DFT results

Within PET-OMAD-S (machine-learned potential), Sn2SiGeSe8 (P-1) (at 4 GPa) is found to have a volume per atom of 22.4 Å^3/atom.

NbTaNa2O6 (Pmm2) (pressure: 3 GPa) was studied in PBEsol, where its volume per atom equals 12.1 Å^3/atom.

GeSiO4 (C2) was studied in PET-MAD-S 1.6 (machine-learned potential), where its volume per atom equals 15.4 Å^3/atom.

SnNbSe2Te2 (P2/m) (-4.5% biaxial strain parallel to (001)) was studied in PBE+D3(BJ), where its volume per atom equals 24.8 Å^3/atom.

Zn2SnMg2O5 (R3m) was studied in PBE, where its volume per atom equals 13.4 Å^3/atom.

Within rev-vdW-DF2, 1T-HfSe2 (P-3m1) is found to have a volume per atom of 24.8 Å^3/atom.

Ga4TeSe2S (R3m) (+4.5% biaxial strain parallel to (0001)) was studied in PBE+D3(BJ), where its volume per atom equals 26.3 Å^3/atom.

Within PET-OMat-S (machine-learned potential), PdMoGe (P-62m) (+3% biaxial strain parallel to (10-10)) is found to have a volume per atom of 15.9 Å^3/atom.